First-principles data

Ti2ZrPb3O9 [Cmmm] was studied in AM05, where its hole conductivity effective mass (directional harmonic mean) equals 0.468 m_e.

Within mBJ, BiPO4 [Cmcm] (+2.25% biaxial strain in the (010) plane) is found to have a theoretical minimum direct band gap of 5.412 eV.

MoSeTe [P6_3mc] ((0001) plane strained biaxially by +1.5%) was studied in GLLB-SC, where its theoretical VBM–CBM gap equals 1.03 eV.

delafossite CoPdO2 was studied in vdW-DF, where its average electron speed at the Fermi level equals 3.645 10⁵ m/s.